Calculated properties

[DFT (r2SCAN)] Rb5KAsBi (P3m1): mixing enthalpy with respect to P-6m2 K6AsBi and P-6m2 Rb6AsBi = 7.666 meV per atom
[SCAN+rVV10] Rb4K2AsBi (P3m1): mixing enthalpy with respect to P-6m2 K6AsBi and P-6m2 Rb6AsBi = 12.19 meV per atom